DFT results

Pm-3m KMgF3(100)/Pnma NaMgF3(101) stack by r2SCAN+rVV10 with HSE06 band edges -> valence band offset of the film with respect to the substrate -0.119 eV, conduction band offset of the film with respect to the substrate 0.0691 eV
P4_2/mnm TiO2(110)/P4_2/mnm MgH2(110) stack by r2SCAN+rVV10 with HSE06 band edges -> valence band offset of the film with respect to the substrate -0.783 eV, conduction band offset of the film with respect to the substrate -2.29 eV
R-3 CaPtF6(01-12)/P2_1 HfZrO4(102) [ferroelectric hafnia (210)] stack by r2SCAN+rVV10 with HSE06 band edges -> valence band offset of the film with respect to the substrate -1.19 eV, conduction band offset of the film with respect to the substrate -2.27 eV
P63mc CdS(11-20) on C2/c Nb2O5(111) by r2SCAN+rVV10 with HSE06 band edges -> valence band offset of the film with respect to the substrate 1.34 eV, conduction band offset of the film with respect to the substrate -0.574 eV